Tl₃Ca(311) surface (Pm-3m, no. 221), slab thickness = 5.7 Å; DFT (PBEsol) (remark: doubtful); density of electronic states g(E) within roughly 0.2 eV on either side of the Fermi level: 0.477 states/eV per atom
FeCo2Pt (P4/mmm); AM05 (remark: doubtful: it includes the strain energy of another functional's geometry); ΔHf: -0.08 eV atom⁻¹
GaRh₃Y₂Ge₄ (P-4m2, no. 115), In-on-Ga substitution (In_Ga), 1-in-4 replacement; HSE06 hybrid DFT; ΔE_sub: 0.41 eV
PtRh₂Ir(11-20) surface (R-3m, no. 166), slab thickness = 12.2 Å; r2SCAN meta-GGA; average nearest-neighbour interatomic distance: 2.628 Å; vertical distance between the film's topmost and bottommost nuclei: 10.75 Å; shortest interatomic distance: 2.551 Å
KNaTiF6 (P312); r2SCAN meta-GGA; cell parameter a: 5.631 Å; lattice parameter c: 5.374 Å
FeTaSi (Pnma, no. 62), W-on-Ta substitution (W_Ta), 1-in-8 replacement; DFT (PBEsol); density of electronic states g(E) within roughly 0.4 eV on either side of the Fermi level: 0.725 states/eV per atom
Ga₄In₃As₂Sb₅ (P1, no. 1), Ge-on-As substitution (Ge_As) (next to 3 Ga and 1 In), 1-in-4 replacement; HSE06 hybrid DFT; calculated electronic gap between occupied and empty levels: 0.000 eV
Mg₂SiO₄ (magnesium orthosilicate) (P-3m1, no. 164); HSE06 hybrid DFT; cell parameter a: 5.947 Å; lattice parameter c: 4.775 Å; density ρ: 3.195 g cm⁻³; average nearest-neighbour interatomic distance: 1.767 Å; average distance from Si to its 4 nearest neighbors: 1.642 Å; vs measured: Mg2SiO4 (forsterite, Pnma): density 3.2 g/cm³
Cu₃Co₃Pt₂ (C222, no. 21); DFT (PBEsol); density ρ: 13.03 g cm⁻³; average nearest-neighbour interatomic distance: 2.551 Å; cell parameter a: 5.108 Å; b: 7.392 Å; lattice parameter c: 5.112 Å; average distance from Cu to its 12 nearest neighbors: 2.575 Å
BiPbSbO₆ (P312, no. 149); r2SCAN meta-GGA; mean atomic volume: 15.4 Å^3/atom
In₂Mg(001) surface (C2/c, no. 15), slab thickness = 6.9 Å; vdW-DF3-opt2 (remark: doubtful); electron work function: 4.11 eV
Ta2SbO7F (Cmmm); mBJ (remark: doubtful); hole eff. mass (directional harmonic avg.): 2.708 m_e
Ga₂AgLiSe₄ (I-4, no. 82), I-on-Se substitution (I_Se), 1-in-20 replacement; r2SCAN+D3(BJ); ΔE_sub: 1.72 eV
Cu₃Ag₂(101) surface (P4/nmm, no. 129), slab thickness = 11.3 Å; vdW-DF-cx (remark: doubtful: it includes the strain energy of another functional's geometry); surface formation energy: 1.76 J/m²
Cu₂Pd₃ (I4/mmm, no. 139); HSE06 hybrid DFT; density of electronic states g(E) within roughly 0.4 eV on either side of the Fermi level: 0.461 states/eV per atom
TiZr₂HfN₄ (P-6m2, no. 187); optB88-vdW (remark: doubtful: it includes the strain energy of another functional's geometry); ΔHf: -1.97 eV atom⁻¹